Calculated properties

[LDA] BCT-ZnO: formation enthalpy = -1.6 eV atom⁻¹; vs expt.: ZnO (P63mc): formation enthalpy -350.46 kJ/mol (single crystal, 298.15 K, calorimetry)
[GGA-PBEsol] InScZnO4 in R3m, +1.6% biaxial strain in the (11-20) plane: cell volume per atom = 13 Å³ per atom
[r²SCAN] Hf1 O9 Pb3 Ti2 in P4/mmm: average electron effective mass = 0.76 mₑ
[GGA-PBEsol] Br3 I3 K2 Te1 in R3m: theoretical energy gap = 1.5 eV
[GGA-PBEsol] Cd1 O2 Zn1 in P4̄m2, using the MgZnO₂ cell parameters: average nearest-neighbour interatomic distance = 1.929 Å, mean distance between the cadmium site and the 4 closest atoms = 2.078 Å
[vdW-DF] C4 Cs4 Cu1 Rh1 in P3̄m1, +4.5% equibiaxial strain in (112̄0): E(ε) − E(0) = 37.72 meV/atom, average in-plane stress (tensile positive) = 3.994 GPa
[PET-OMAD-S (machine-learned potential)] Al2 In3 P2 Sb3 in Imm2 (remark: without LO-TO splitting): highest optical phonon frequency at Γ = 362 cm-1
[GGA-PBE] 3C-SiC (remark: doubtful: it includes the strain energy of another functional's geometry): relative energy E_rel (reference: P3m1 structure) = -550.6 meV/atom
[PBE+D3(BJ)] Ge3 N8 Si3 in P6̄: average electron effective mass = 0.37 mₑ
[GGA-PBEsol] Si1 Zr2 in I4/mcm: average DOS within approximately ±0.2 eV of the Fermi level = 0.537 states/eV per atom
[r2SCAN+D3(BJ)] S1 Se1 Sn1 in P3m1, +2.4% equibiaxial strain in (0001): lattice strain Δd/d0 of the (0001) planes = -2.131 %
[PET-OMAD-S (machine-learned potential)] Au1 Ca1 Y6 in P6̄m2: min. optical phonon freq. at Γ (imag. as negative) = -72.88 cm-1
[rSCAN] F1 Hf1 N1 in F4̄3m (remark: doubtful): harmonic average of the effective mass of holes over crystal directions = 1.329 mₑ
[HSE06@PBE] defect chalcopyrite ZnGa2S4 in I-4: theoretical energy gap = 3.5 eV
[LDA] Rh, P = 3 GPa: average DOS within approximately ±0.2 eV of the Fermi level = 1.202 states/eV per atom, average band velocity magnitude at EF = 6.493 10⁵ m/s
[PET-MAD-S 1.6 (machine-learned potential)] MoAg in Cmmm, +1.5% shear strain between [010] and [100] (remark: without LO-TO splitting): highest optical phonon frequency at Γ = 183 cm-1